At the RPA@PBEsol level, TaNiCo<sub>4</sub> (#216) (remark: doubtful: it includes the strain energy of another functional's geometry) shows an energy of formation of -0.04 eV/atom.
According to HSE06 hybrid DFT, Sr<sub>3</sub>CaS<sub>4</sub> (#221) has an energy of formation of -2.31 eV/atom.
At the MACE-MPA-0 (machine-learned potential) level, Ba<sub>4</sub>SnSiO<sub>8</sub> (#6) shows an energy of formation of -2.67 eV/atom.
According to WC, AgCuGa2Te2S2 (C2) (remark: doubtful: it includes the strain energy of another functional's geometry) has an energy of formation of -0.35 eV/atom.
At the PET-OMat-S (machine-learned potential) level, Ga<sub>4</sub>Al<sub>2</sub>N<sub>5</sub>Sb (#156) shows an energy of formation of -0.48 eV/atom.
At the DFT (PBEsol) level, Co8N (Fm-3m) shows an energy of formation of 0.00 eV/atom.
According to HSE06 hybrid DFT, SrSbNO<sub>2</sub> (#46) has an energy of formation of -1.31 eV/atom.
According to SOGGA, MgW<sub>4</sub>AlC<sub>2</sub> (#187) has an energy of formation of 0.06 eV/atom.